First-principles data

Task: estimate the DFT (LDA) result for rhombohedral GeBiSbTe4 (space group R3m, No. 160).
Answer: conduction-band effective mass 0.09 m0

Task: estimate the DFT (PBE) result for monoclinic MgZnSi2N4 (space group P21, No. 4).
Answer: lattice constant a 5.291 Å, b 5.059 Å, unit-cell edge length c 6.397 Å, ρ_calc 3.916 g/cm^3, average distance from each atom to its closest neighbor 1.832 Å and lattice angle β of the conventional cell 90.02 degrees

Task: estimate the DFT (PBEsol) result for the (10-10) surface of SrMg2FeH8 (space group P-3m1) (11.7 Å film) (remark: doubtful).
Answer: electron affinity (EA) 2.35 eV

Q: What does DFT (PBEsol) give for neutral interstitial boron (B_i) in rhombohedral antimony (space group R-3m, No. 166) (32-atom supercell, elemental reference states)?
A: The formation enthalpy is 2.73 eV.

Task: estimate the AM05 result for the (111) facet of diamond (carbon) (18.5 Å layer with hydrogen surface passivation) (remark: doubtful).
Answer: calculated E_g^dir 3.952 eV
Experimentally, bulk C (diamond, Fd-3m) has a smallest direct gap of 7.4 eV (300 K).

Q: What does PBEsol+D3 give for a sheet of monoclinic SnSSe (space group P2/m, No. 10) (number of layers: 5)?
A: The electron affinity (EA) is 5.26 eV.

Task: estimate the DFT (PBEsol) result for tetragonal KLaZrTiO6 (space group I-4, No. 82) (remark: doubtful).
Answer: conduction-band effective mass 1.46 m0

Q: What does DFT (PBE) give for hexagonal Sc2V (11-20) (space group P-6m2, No. 187) (11.7-Å-thick slab)?
A: The calculated E_g is 0.00 eV.

Task: estimate the DFT (PBE) result for the (100) surface of CaCO (space group I4mm) (3.6 Å film) (remark: doubtful: it includes the strain energy of another functional's geometry).
Answer: E_surf 0.47 J m⁻²

Q: What does Tersoff (force field) give for the (11-20) facet of rhombohedral silicon carbide (SiC) (space group R-3m, No. 166) (6.2-Å-thick slab)?
A: The E_surf is 2.31 J m⁻².
In experiments on SiC (hexagonal, P63mc), the mean surface energy is 3 J/m².

Q: What does TPSS give for monoclinic Y2HfGeO7 (010) (space group Cm, No. 8) (13.9-Å-thick slab) (remark: doubtful: it includes the strain energy of another functional's geometry)?
A: The E_surf is 1.16 J m⁻².

Q: What does PBEsol+D3 give for a sheet of trigonal ZnI2O6 (space group P3, No. 143) (number of layers: 2) (remark: doubtful)?
A: The electron affinity (EA) is 2.33 eV.

Task: estimate the MACE-MPA-0 (machine-learned potential) result for rhombohedral Sc3GaO6 (space group R3, No. 146).
Answer: atomic volume 11.5 Å^3/atom

Task: estimate the DFT (PBE) result for a niobium-on-osmium substitution (NbOs) in rhombohedral Li2PtOsO6 (space group R-3, No. 148) (substituted fraction x = 1/4).
Answer: lattice constant a 5.150 Å, unit-cell edge length c 13.40 Å, average distance from the dopant site to its 6 nearest neighbors 1.973 Å and ΔV_atom/V_atom 0.911 %

Q: What does DFT (PBE) give for a neutral vacant hafnium site (VHf) in tetragonal HfNi2Si2 (space group I4/mmm, No. 139) (supercell size: 25 atoms)?
A: The mean density of states in a window of roughly ±0.4 eV centred on E_F is 0.586 states/eV per atom.

Q: What does DFT (LDA) give for the (110) facet of orthorhombic silica (SiO2) (space group C2221, No. 20) (12.9-Å-thick slab)?
A: The average distance from each atom to its closest neighbor is 1.592 Å, the geometric slab thickness excluding atomic radii is 10.45 Å and the separation of the closest pair of atoms is 1.536 Å.